Computed values

Pt3Ce3Sb4 (space group I-43d, #220) was studied in r2SCAN+rVV10, where its magnetic moment per atom equals 0.0 Bohr magnetons per atom.
Within r2SCAN+rVV10, Ag2Sr (space group Imma, #74) is found to have a magnetic moment per atom of 0.0 Bohr magnetons per atom.
TiNa4O4 (space group P-1, #2) was studied in r²SCAN, where its magnetic moment per atom equals 0.0 Bohr magnetons per atom.
Al5Mn2Ti (space group I4/mmm, #139) was studied in r²SCAN, where its magnetic moment per atom equals 0.7 Bohr magnetons per atom.
SnCd2GeP4 (space group I-4, #82) was studied in r²SCAN, where its magnetic moment per atom equals 0.0 Bohr magnetons per atom.
Within r²SCAN, NbCoB2 (space group Pnma) is found to have a magnetic moment per atom of 0.0 Bohr magnetons per atom.
Within r²SCAN, Ta4ScC4 (space group P-3m1, #164) is found to have a magnetic moment per atom of 0.0 Bohr magnetons per atom.
Within r2SCAN+U+rVV10, α-CuI2O6 is found to have a magnetic moment per atom of 0.0 Bohr magnetons per atom.
LiSc8In23 (space group P4/mmm) was studied in r²SCAN, where its magnetic moment per atom equals 0.0 Bohr magnetons per atom.
SnPt6Zr (space group P4/mmm, #123) was studied in r2SCAN+rVV10, where its magnetic moment per atom equals 0.0 Bohr magnetons per atom.
BeCoGe2P4 (space group I-4, #82) was studied in r²SCAN, where its magnetic moment per atom equals 0.4 Bohr magnetons per atom.
Within r²SCAN, In8Co2Tc (space group Cmmm, #65) is found to have a magnetic moment per atom of 0.0 Bohr magnetons per atom.
Within r²SCAN, GaInAg2Te4 (space group I-4, #82) is found to have a magnetic moment per atom of 0.0 Bohr magnetons per atom.
Within r²SCAN, AlMn6Ge (space group C2/m, #12) is found to have a magnetic moment per atom of 0.0 Bohr magnetons per atom.
BaAl2Te4 (space group P4/nbm) was studied in HSE06+D3, where its magnetic moment per atom equals 0.0 Bohr magnetons per atom.
Pb2SeS (space group R-3m, #166) was studied in r2SCAN+rVV10, where its magnetic moment per atom equals 0.0 Bohr magnetons per atom.